First-principles data

compound; space group; method; result
tetragonal Hf2WGa2; No. 127; r²SCAN; "nearest-neighbour spacing d(Ga–Ga) 2.46 angstrom; nearest-neighbour Hf–Ga distance 2.64 angstrom; nearest-neighbour W–Ga distance 2.72 angstrom"
orthorhombic Li2HgSI2; No. 36; r2SCAN+rVV10; "mean Li Bader volume 4.0 Å3; mean Hg Bader volume 26.1 Å3; mean S Bader volume 32.2 Å3; mean I Bader volume 54.5 Å3"